First-principles data

Sb2Se2Te, sheet
functional: LDA
EA: 4.9 eV

InSe, sheet, two layers, turned 180°, Se over In
functional: PBE+D3(BJ)
EA: 4.6 eV

dithallium oxide, sheet, bilayer, parallel stacking, Tl over O
functional: r2SCAN
EA: 3.9 eV

BiSbSe2Te, sheet, two layers, parallel, Se over Te
functional: LDA
EA: 5.1 eV

WSeTe, sheet, bilayer, parallel stacking, Te above a hollow site
functional: PBE+D3(BJ)
remark: doubtful
EA: 4.3 eV

ZrSeTe, sheet, bilayer, 180° twist, Te above a hollow site
functional: HSEsol
remark: doubtful
EA: 5.2 eV

zirconium disulphide, sheet, 2L, θ = 180°, S atop S
functional: LDA
EA: 5.9 eV

hafnium(IV) selenide, sheet, bilayer, 0° twist, Se atop Se
functional: PBE+D3(BJ)
EA: 5.0 eV

Sc2SeTe2, sheet, bilayer, one layer rotated by 180°, Te directly above Se
functional: PBE+D3(BJ)
remark: doubtful
EA: 4.9 eV

InTe, sheet, two layers, parallel, Te over Te
functional: r2SCAN
EA: 3.9 eV

tungsten(IV) selenide, sheet
functional: PW91
EA: 3.4 eV

molybdenum(IV) selenide, sheet, bilayer, one layer rotated by 180°, Se directly above Mo
functional: PBEsol
EA: 4.0 eV

ordered GaSe0.5S0.5, sheet, bilayer, one layer rotated by 180°, Se directly above Ga
functional: PBE+D3(BJ)
remark: doubtful
EA: 4.3 eV

SnS2, sheet, two layers, parallel, S over a deeper S
functional: PBE+D3(BJ)
EA: 5.3 eV

moly disulfide, sheet, 2L, θ = 180°, S atop S
functional: LDA
EA: 4.2 eV

tungsten(IV) telluride, sheet, bilayer, parallel stacking, Te over W
functional: r2SCAN
remark: doubtful
EA: 3.7 eV

ordered In0.5Ga0.5S0.5Se0.5, sheet, bilayer, parallel stacking, Se over In
functional: r2SCAN+D3(BJ)
remark: doubtful
EA: 4.8 eV

InSbTe3, sheet
functional: PBE+D3(BJ)
remark: doubtful
EA: 4.5 eV

WS2, sheet
functional: r2SCAN
EA: 4.0 eV

PtSSe, sheet, 2L, θ = 180°, Se atop Se
functional: HSE06
remark: doubtful
EA: 5.1 eV

BiAsSe2Te, sheet, bilayer, parallel stacking, Te over Se
functional: PBE+D3(BJ)
remark: doubtful
EA: 5.2 eV

NiClBr, sheet
functional: MS2
remark: doubtful
EA: 4.3 eV

gallium monoselenide, sheet, bilayer, 180° twist, Se above a hollow site
functional: PBE+D3(BJ)
EA: 4.0 eV

Bi2SeTe2, sheet, 2L, θ = 180°, Te atop Te
functional: HSE06
EA: 4.4 eV